Task: estimate the r2SCAN meta-GGA result for TaInO in Pmma, no. 51.
Answer: mass per unit volume 10.02 g/cc, cohesive energy 5.81 eV per atom and density of states at the Fermi level 0.31 per eV per atom

Task: estimate the r2SCAN meta-GGA result for the (111) surface plane of Cr$_6$Ti$_5$MgGe$_6$ in Amm2, no. 38.
Answer: surface energy σ 1.7 J m-2